WNi4P16 (space group C2/c) by DFT-r2SCAN → nearest neighbours (P–P) 2.19 Å, nearest neighbours (Ni–P) 2.21 Å, nearest neighbours (W–P) 2.47 Å